DFT results

- barium monoferrite (BaFe2S4): PBE+U magnetic moment 0.00 μB per atom
- tetragonal BiFeO3, +4.5% equibiaxial strain in (001): DFT (LDA) magnetic moment 0.00 μB per atom; vs measured: BiFeO3 (perovskite): saturation moment per atom = 0.01 μB (in a saturating field, 5 K, weak ferromagnetism of canted antiferromagnet, epitaxial film, SQUID magnetometry)